Computed values

DFT (r2SCAN) predicts that Sr₄Cu₃Zn (space group #25) has a λ at the reflectance dip of 390 nm and a reflectance at the local minimum of the reflection spectrum of 42 %.

r2SCAN+U gives Co2Ta2O7 (space group C2/m) a largest on-site spin moment (sphere-integrated) of 2.59 μ_B.

DFT (r2SCAN) predicts that ScMgZr₂C (space group #123) has a nearest-neighbour Sc–C distance of 2.29 angstrom, a nearest-neighbour Zr–C distance of 2.30 angstrom and a nearest-neighbour Mg–Zr distance of 3.25 angstrom.

DFT (r2SCAN) predicts that BaLaAu₂Zn₂ (space group #164) has a L* of 83, a CIE a* of 7, a b* coordinate in CIELAB colour space of 7 and a CIE 1976 a,b chroma of 10.

DFT (r2SCAN) predicts that Y₆SnSe₃S₂ (space group #12) (remark: metallic, and in good metals electrons carry most of the heat) has a K/G of 1.70, a longitudinal elastic wave velocity (v_l) of 5.04 km s⁻¹, a transverse speed of sound of 2.90 km s⁻¹, a mean sound velocity v_m of 3.22 km s⁻¹, a Debye temperature T_D of 331 K and a minimum phonon thermal conductivity of 0.72 W/mK.

DFT (r2SCAN) predicts that the Mössbauer hyperfine parameters of 193Ir in V₁₄CrIr (space group #65) has an Ir isomer shift δ (vs. Ir metal) of 2.28 mm/s.

DFT (r2SCAN) predicts that V₄Mo₃Rh (space group #47) has a ⟨q_Bader⟩(V) of 0.78 e, a ⟨q_Bader⟩(Mo) of -0.59 e and a ⟨q_Bader⟩(Rh) of -1.35 e.

DFT (r2SCAN) gives AuSiAs (space group #160) a conduction-band effective mass of 0.19 m₀.